First-principles data

r2SCAN+rVV10 run on short-circuited Pt(001)/PbTiO₃(001)/Pt(001) capacitor with a tetragonal P4mm film, 9 cation planes thick, ending in PbO, fcc Pt strained to fit the film, abrupt single-domain model, at the interface that the polarization points away from (remark: not checked against measurements) finished: interfacial O–Pt contact density (O in the film, Pt in the electrode) = 6.6 per nm², shortest O(film)–Pt(electrode) distance = 1.99 Å, average O(film)–Pt(electrode) bond length = 1.99 Å, interfacial Pb–Pt contact density (Pb in the film, Pt in the electrode) = 6.6 per nm², shortest Pb(film)–Pt(electrode) distance = 2.74 Å, average Pb(film)–Pt(electrode) bond length = 2.74 Å